Computed values

[PBEsol] W (space group Im-3m), (110) surface, 8.9 Å film: γ_surf = 3.59 J m-2; vs lab value: W (Im-3m): mean surface energy = 2.9 J/m²
[PBE] trigonal Ge3Si2C3 (space group P3m1), (11-20) facet, 6.6 Å thick film: γ_surf = 0.75 J m-2